When monoclinic V2Mo2Al (space group C2/m, No. 12) is calculated with DFT-r2SCAN, the states at the Fermi level is 0.58 per eV per atom.
When Zr3Pd7Si4 (space group C2/m) is calculated with DFT-r2SCAN, the states at the Fermi level is 0.49 per eV per atom.
We ran DFT-r2SCAN on tetragonal Y5Rh4Cu (space group P4/mmm, No. 123) and found that its states at the Fermi level is 0.49 per eV per atom.
We ran r2SCAN+rVV10 on tetragonal CaLa5Se8 (space group I-4, No. 82) and found that its states at the Fermi level is 0.56 per eV per atom.
When Ti3Ni2Rh (space group P4/mmm) is calculated with DFT-r2SCAN, the states at the Fermi level is 0.85 per eV per atom.
When MgRhPdSn (space group F-43m) is calculated with DFT-r2SCAN, the states at the Fermi level is 0.55 per eV per atom.
We ran DFT-r2SCAN on orthorhombic La5Ge2C2 (space group Pbam, No. 55) and found that its states at the Fermi level is 0.18 per eV per atom.
We ran DFT-r2SCAN on hexagonal Sc6PtAs2 (space group P-62m, No. 189) and found that its states at the Fermi level is 0.65 per eV per atom.
We ran DFT-r2SCAN on tetragonal Pd5TlSb (space group P4/mmm, No. 123) and found that its states at the Fermi level is 0.17 per eV per atom.
We ran r2SCAN+rVV10 on orthorhombic LaTiSb3 (space group Pbcm, No. 57) and found that its states at the Fermi level is 0.42 per eV per atom.
We ran DFT-r2SCAN on orthorhombic Y4AlS3 (space group Cmmm, No. 65) and found that its states at the Fermi level is 0.37 per eV per atom.
When tetragonal Ba2AgAu3In4 (space group P-4m2, No. 115) is calculated with DFT-r2SCAN, the states at the Fermi level is 0.59 per eV per atom.